First-principles data

Ra2LuBiO6 in C2/m, constrained to the Ra2LaBiO6 lattice | PBEsol | frequency of the lowest Γ-point optical mode (negative values denote imaginary frequencies) 42.33 cm⁻¹
TiVW2 in Cmmm | PBEsol | DOS within ~0.2 eV of E_F 1.174 states/eV per atom | avg. Fermi velocity v_F 3.596 10⁵ m/s | shear modulus (VRH average) 73.71 GPa | VRH Young's modulus 200.0 GPa | isotropically averaged Drude plasma energy 6.581 eV | directionally averaged resistivity–mean free path product 5.913 10⁻¹⁶ Ω m²
LaNb2Ru3 in P4/mmm, +2.4% biaxial strain in the (100) plane | r²SCAN+SOC | DOS within ~0.2 eV of E_F 0.634 states/eV per atom | strain-induced change in total energy 21.10 meV/atom | avg. in-plane stress (+ = tension) 7.494 GPa
ZrTi2CdIn2 in I4/mmm, on the lattice of ZrTi2ZnIn2 | r²SCAN+SOC | DOS within ~0.4 eV of E_F 0.786 states/eV per atom
Hf2ZrTiS4Se4 in C2/m | LDA (remark: doubtful: the gap is so narrow that the bands may be crossed or inverted) | calculated E_gap 0.07 eV
HfTa5C6 in P-3m1 | r2SCAN | DOS within ~0.4 eV of E_F 0.281 states/eV per atom
KNa2POS3 in Cm, under biaxial strain of +4.5% in the (001) plane | PBEsol (remark: without LO-TO splitting) | maximum zone-center phonon frequency (no LO-TO splitting) 998 cm⁻¹
HgZn3Se2Te2 in P3m1, under uniaxial strain of +3% in the [11-20] direction | Stillinger-Weber (force field) | frequency of the lowest Γ-point optical mode (negative values denote imaginary frequencies) 34.61 cm⁻¹